formula	space group	theory	formation energy [eV per atom]
AlGaPbS<sub>4</sub>	P4/nbm	HSE	-0.9